Crystal	Symmetry	Theory	Formation energy from the elements [eV atom⁻¹]
GeSi2C3	Cm	optB88-vdW	0.68
Pr-Co-In compound PrCo₄In₈	I4/mmm	DFT (PBE)	-0.01